First-principles data

Nb in Im-3m, Os on Nb's site at the 1/2⟨111⟩ edge dislocation, slip vector 1/2⟨111⟩ on (110), line sense along ⟨112⟩, one defect per 8.0 Å of dislocation length by DFT (PBEsol) -> shortest interatomic distance to Os at the core 2.51 Å, q_Löwdin(Os) at the dislocation core 0.21 e, distance of the lowest-energy site from the dislocation core centre 1.1 Å, percentage excess in Voronoi volume at its preferred site in the pristine core -3.5 %
excess Mo atom in non-crystalline Y2Si2O7, charge q = +3, E_F − E_VBM = E_g/2, mean of the per-cell minimum-energy sites by r2SCAN+rVV10 on r2SCAN geometries (remark: not checked against measurements; a learned potential made the glass) -> solution energy relative to bulk Mo 2.19 eV, insertion energy relative to an isolated Mo atom -3.80 eV
otherwise H-covered Ge(001)-2×1, with its top layer of Si, reaction Cl* + H* → HCl(g) (recombinative desorption) at the two atoms of one dimer (Si-Cl and Si-H), 2.56 nm² cell by r2SCAN+rVV10 (remark: this method missed its lab check on barriers; no saddle was found) -> energy barrier 3.01 eV
wurtzite AlN in P63mc, Ge on Al's site next to a vacancy of Al, charge +1, spin 3/2, about Cs symmetry, nucleus: N with 1 Ge at 1.81 Å and 2 Al at 1.85 Å, 3.41 Å from the atom with the most spin by r2SCAN on HSE06 geometries (remark: in a test radical the isotropic part was over 25% off the all-electron value) -> ¹⁴N isotropic hyperfine coupling constant 8.56 MHz, ¹⁴N anisotropic hyperfine constant b (A∥ = a + 2b) 3.38 MHz
GaAs, manganese substituting for gallium (Mn_Ga), charge 0, spin 2, about C3v symmetry, nucleus: As with 3 Ga at 2.43 to 2.44 Å and 1 Mn at 2.50 Å, 2.5 Å from the atom with the most spin, mean of 3 alike by DD-PBE0 on HSE06 geometries -> arsenic-75 quadrupolar coupling constant C_Q -80.5 MHz, site spin magnetisation (Voronoi-cell integration) -0.007 electrons
GaP in F-43m, sheared along [11-2] on (111), cell otherwise free to relax by r2SCAN meta-GGA -> energy increase ΔE relative to the unsheared crystal at 42% shear strain 328.2 meV/atom, energy increase ΔE relative to the unsheared crystal at 45.5% shear strain 366.7 meV/atom, energy increase ΔE relative to the unsheared crystal at 49% shear strain 403.6 meV/atom, energy increase ΔE relative to the unsheared crystal at 52.5% shear strain 439.2 meV/atom
aqueous [Ti(C6H4O2)(H2O)4]⁺ ion, octahedral, doublet, ligand bound by 2 phenolic O; ligand, in any protonation state: catecholate by ωB97M-V/SMD//B3LYP-D4 with no outer waters -> lowest Wiberg bond order from Ti to the ligand's phenolic O 0.65, highest Wiberg bond order from Ti to the ligand's phenolic O 0.66, lowest Ti–H2O bond order (Wiberg) 0.31, maximum Ti–OH₂ Wiberg bond index 0.35
Sc(CH3C(O)CHC(CH2)O)(acac) adsorbed on Sc/Si-terminated ScSi(010) (axes c < a < b), acac: acetylacetonate by rev-vdW-DF2 -> minimum adsorbate–surface Sc–Si distance 2.73 Å, shortest bond from adsorbate Sc to surface Sc 3.30 Å, minimum adsorbate–surface C–Sc distance 2.67 Å, minimum adsorbate–surface O–Sc distance 2.02 Å, longest C-C bond length in the adsorbate 1.50 Å, maximum Sc–O bond distance in the adsorbate 2.19 Å
gas-phase ion-pair formation e⁻ + InMe2(tBu) → InMe(tBu)⁺ + CH3⁻ + e⁻ by CCSD(T)//ωB97X-D3(BJ) (remark: not checked against measurements) -> thermodynamic energy threshold E_thr at 0 K 8.27 eV
a-GaZnO (Ga:Zn = 1:2), Ga atom (bonded to 4 O; 2.80 Å from the defect) at an O vacancy holding one H (charge -1; as H on metal; the missing O was bonded to 1 Ga and 2 Zn; nearest metals Zn at 1.3 Å, Zn at 2.0 Å, Ga at 2.7 Å, Ga at 3.2 Å and Ga at 3.4 Å) by HSE06 on r2SCAN geometries (remark: such values missed their lab check; a learned potential made the glass; metals trap two of the electrons, and in HSE06 such forms are almost never as stable as charge +1) -> C_Q(⁷¹Ga) 18.7 MHz
clean W(110) dosed with 14.2 O atoms per nm², one impact of a neutral 15 eV Ar atom, along the surface normal, aimed 0.1 Å off the outermost atom (O), line of flight 0.11 Å from O located 1.2 Å above the top and 1.60 Å from W at the top, substrate at 0 K, depths positive below the host's highest atom, negative above by r2SCAN molecular dynamics (remark: one trajectory, not a mean) -> shortest projectile–atom distance in the 1.3 fs snapshot 3.34 Å, shortest projectile–atom distance in the 8.9 fs snapshot 2.70 Å, shortest projectile–atom distance in the 16.6 fs snapshot 2.08 Å, shortest projectile–atom distance in the 26.3 fs snapshot 1.69 Å, shortest projectile–atom distance in the 28.1 fs snapshot 1.70 Å, shortest projectile–atom distance in the 67.9 fs snapshot 2.22 Å
H at O's lattice site in an m-HfO2(010) stack between TiN(001) electrodes, excess O 7.5 nm⁻², in monoclinic HfO2, 10.0 Å from the outermost electrode layer at interface 1, site with 3 Hf nearest neighbours, areal density 9.4×10¹³ cm⁻² by LAK (remark: one site in one model; not checked against measurements) -> defect formation energy at the electrode Fermi level, referenced to H2 and O2 molecules 4.71 eV
amorphous Ga-Zn oxide (Ga:Zn = 1:5), Ga atom (with a share of the trapped electrons; neighbours O at 1.87, 1.88 and 1.94 Å; nearest metal Zn at 2.44 Å; 1.55 Å from the defect) at an O vacancy (charge 0; the missing O was bonded to 1 Ga and 3 Zn; nearest metals Ga at 1.5 Å, Zn at 1.6 Å, Zn at 2.7 Å, Zn at 2.8 Å and Zn at 3.1 Å) by r2SCAN meta-GGA (remark: not checked against measurements; a learned potential made the glass; with the core hole its sign may differ) -> Ga 1s XPS binding energy shift (initial-state approximation) referenced to the mean of all Ga sites in the defect-free film -0.32 eV, initial-state Ga 1s core-level binding energy shift relative to the same atom in the defect-free structure -0.40 eV
reaction SiH3Cl* → SiH3* + Cl* on Si-terminated MnP-type RhSi(011) (axes b < a < c) precovered with 8.8 Cl per nm², surface cell area 1.58 nm² by RPBE//rev-vdW-DF2 -> reverse E_a relative to isolated adsorbed products 1.71 eV, apparent activation barrier, referenced to the gas-phase reactant 2.88 eV
MoO2Br2* → MoO2Br* + Br* on Mo(110) precovered with 14.3 Al/nm², surface cell area 1.12 nm² by rev-vdW-DF2 (remark: this method missed its lab check on clean surfaces' barriers; an adsorbed state may be short-lived; it may split as it lands) -> intrinsic activation energy of the surface step, from the adsorbed reactant 0.18 eV
HfC in Fm-3m, silver substituting for hafnium (Ag_Hf) by r2SCAN meta-GGA (remark: not checked against measurements) -> Ag impurity formation energy, referenced to bulk Ag and bulk Hf 7.78 eV
Ru in P63/mmc, cleavage through a sheet of Al on Ru sites in the (0001) plane, 7.9 Al per nm² or 1 per 2 primitive cells of the plane, neutral cell, cut between atomic planes 2.13 Å apart by PBEsol on rescaled r2SCAN geometries (remark: not checked against measurements; may be of another magnetic state) -> change in rigid work of separation per Al atom relative to the pure crystal -0.95 eV, maximum traction under rigid separation (estimated at the r2SCAN peak-traction opening) 35.2 GPa, estimated change in peak cohesive stress (σ_max − σ_max,pure)/σ_max,pure at the r2SCAN peak-traction opening -16.3 %
InGaZnO4 in P2/m, Mg on Zn's site next to W on In's site, Ga and Zn ordered in rows, charge +1, spin 1, on the In site with 6 O at a mean 2.19 Å, about C1 symmetry, nucleus: In with 6 O at 2.14 to 2.24 Å, 3.34 Å from the atom with the most spin, mean of 2 alike by PBEsol on HSE06 geometries (remark: sensitive to the k-mesh; the isotropic part lacks core polarization) -> ¹¹⁵In isotropic hyperfine constant 391 MHz, axial component of the ¹¹⁵In hyperfine tensor, (A∥ − a_iso)/2 2.97 MHz
N on O's site near the interface of amorphous Al2O3 on amorphous In3GaZn2O8, 0.1 Å into the amorphous In3GaZn2O8 from interface 1, at a site bonded to 1 Al + 1 Ga + 1 In by HSE06 hybrid DFT (remark: one site in one model; one charge is only metastable; the glass itself may hold the carrier; includes a wider rearrangement of the stack; an unsure charge correction; its depth differs with its charge; this method missed its lab check; includes rebonding) -> vertical charge transition level above the VBM of amorphous In3GaZn2O8 (charge +2 → +3) 0.43 eV, E_relax after vertical transition (+2 → +3) 2.23 eV, ΔQ (+3/+2) 17.0 amu^½ Å
Ni2Si in Pnma, zirconium diffusion by exchange with a vacancy, Ni sublattice, paired with V_Ni, lattice parameters b < a < c by RPBE on r2SCAN geometries (remark: not checked against measurements; an upper bound; activation energies built on it missed their lab check) -> migration energy along [100] 1.63 eV, upper estimate of the hopping barrier for two-dimensional migration within the (001) plane 1.77 eV, upper bound on the 3D migration barrier 1.87 eV, highest transition-state energy among the impurity hops, referenced to the ground-state impurity–vacancy complex 1.61 eV
amorphous In-Zn oxide (In:Zn = 2:1), Zn atom (bonded to 5 O at 1.97 to 2.24 Å), defect-free, quenched sample 7 by r2SCAN with semicore states (remark: such values missed their lab check; a learned potential made the glass) -> C_Q(⁶⁷Zn) -9.0 MHz
Ti2CN in I41/amd, B trapped at a vacancy of N, B next to 6 Ti, one C atom moved from its own site to a site of N by PBEsol on rescaled r2SCAN geometries (remark: not checked against measurements) -> ZPE-uncorrected E_bind(B_i–vacancy) with attraction taken as positive 3.11 eV, trapping energy of interstitial boron at the vacancy (positive if trapping is favourable, including r2SCAN zero-point energy) 3.13 eV
adsorbed Fe monomer at a type-B step (triangular microfacet) on Pd(111) by r2SCAN+rVV10 (remark: this method missed its lab check on barriers; the adatom is metastable, as it's lower once it enters or rearranges the surface; the slab's magnetism may be an artefact) -> upper-terrace surface diffusion activation energy, hop mechanism 0.130 eV, diffusion barrier for hopping along the lower step edge 0.426 eV, E_a for step descent by hopping (initial state at the upper step edge) 0.822 eV, ESB for a descending hop (descent transition state relative to terrace transition state) 0.753 eV, E_ex for descent of the step (from the upper edge) 0.078 eV, excess energy of the exchange-descent transition state over the terrace-diffusion transition state 0.009 eV
surface reaction Ta(CH3)3Cl2_ad → Ta(CH2)(CH3)2Cl2_ad + H_ad on Si-terminated TaSi2(10-12) in the presence of 6.5 coadsorbed I per nm², surface cell area 1.53 nm² by rev-vdW-DF2 (remark: the surface itself rearranges; the layer rearranges into a higher form than its reference, and a lower one may exist; the search may have missed a lower arrangement of the layer) -> breaking C-H bond distance at the TS 1.66 Å, ν‡ (magnitude of the imaginary frequency, fixed slab) 808 cm⁻¹, net QTAIM charge on the adsorbate in the transition state -0.69 e, ZPVE correction to the forward barrier height -0.14 eV
CH3CH(CH3)CH3_ads → CH3CH(CH2)CH3_ads + H_ads on aluminum-terminated Ni2Al3(10-11) by harmonic transition-state theory on RPBE//rev-vdW-DF2 -> log₁₀(k_−1/s⁻¹), reverse step, per site with θ = 1 for each reacting adsorbate, T = 300 °C 0.1, log10 of the reactive sticking probability at 300 °C -14.7
Rh in Fm-3m, solute Co on the (111) surface, surface: vicinal (332) (unreconstructed), step: B (close-packed, triangular microfacet), terrace width: 12.3 Å, line density: 1 Co/8.0 Å of step, site: substitutional Co_Rh in the step edge by DFT (PBEsol) -> Δz above the unrelaxed step-edge atoms -0.20 Å, lateral offset from the unrelaxed step edge toward the lower terrace -0.17 Å, nearest Co–Rh separation 2.45 Å
bare Ir(111), surface Ir atom (bonded to 9 Ir, and to C of the adsorbate; 0.1 Å above the adsorbate-free surface's top heavy atom) beside the adsorbed product of the step OMe* → H2C=O* + H* (earlier: OMe is adsorbed alone), coverage 0.98 per nm² by r2SCAN on r2SCAN+rVV10 geometries (remark: the product may have lower forms) -> atoms-in-molecules (AIM) charge on Ir in the ground state 0.05 e, QTAIM charge of Ir in the presence of the core hole, including the hole's charge -0.12 e
IrCl(CO)2 + SiH4 → IrH(SiH3)Cl(CO)2 (gas phase, oxidative addition) by ωB97M-V//ωB97X-D3(BJ) (remark: this method missed its lab check on transition metals' reaction enthalpies) -> reaction Gibbs energy Δ_rG at 400 °C and 1 bar -26.2 kJ/mol
InP, copper substituting for indium (Cu_In), total magnetic moment 1 μB for q = -1 and 0 μB for q = -2 by r2SCAN + one-dimensional multiphonon theory with HSE06 coupling (remark: from an extrapolated curve; other routes probably dominate; such values missed their lab check badly, and real capture can be far faster) -> direct non-radiative multiphonon capture cross-section for holes at room temperature, defect initially in charge state -2 2.1e-19 cm²
a-GaZnO (Ga:Zn = 5:1), O atom (neighbours Ga at 1.83 Å (which has 4 O), Ga at 1.87 Å (5 O), Ga at 1.88 Å (4 O)), no defects, quench #4, broadening = 1 eV, energy calibrated to expt. ZnO peak by r2SCAN with half a core hole (remark: not checked against measurements; a learned potential made the glass) -> absorption cross-section at the only O K-edge peak 1.61 Mb
amorphous In-Ga-Zn-O (In:Ga:Zn = 10:1:1), random O atom, no defects introduced by LAK with a full core hole on r2SCAN geometries (remark: such values missed their lab check; a learned potential made the glass) -> onset energy E_onset of the O K absorption edge at 0.25 Mb (average of the 14 sites with a first coordination shell of 3 In, 1 eV broadening, calibrated against the measured ZnO peak) 531.15 eV, mean E_onset at the O K edge (7 sites bonded to 3 In + 1 Ga, threshold 0.25 Mb, broadening 1 eV, calibrated to expt. ZnO peak) 531.93 eV, mean E_onset at the O K edge (6 sites bonded to 3 In + 1 Zn, threshold 0.25 Mb, broadening 1 eV, calibrated to expt. ZnO peak) 531.58 eV, onset energy E_onset of the O K absorption edge at 0.25 Mb (average of the 19 sites with a first coordination shell of 4 In, 1 eV broadening, calibrated against the measured ZnO peak) 531.48 eV, O K-edge XAS centroid (528–548 eV, 1 eV broadening, calibrated to the measured ZnO peak, averaged over 56 sites) 538.29 eV, O K-edge XANES centroid energy (min. of 56 sites, range 528–548 eV, broadening 1 eV, calibrated to the expt. ZnO peak) 537.77 eV
ZrN in Fm-3m, phosphorus interstitial (P_i), most stable site: P substituting for N with the N atom pushed out, P with 1 N neighbours, N atoms relaxed off their lattice sites, relative to gaseous P2 by r2SCAN+rVV10 on rescaled r2SCAN geometries (remark: not checked against measurements) -> dissolution energy neglecting zero-point vibrations 4.62 eV, solution energy E_sol with r²SCAN ZPE 4.68 eV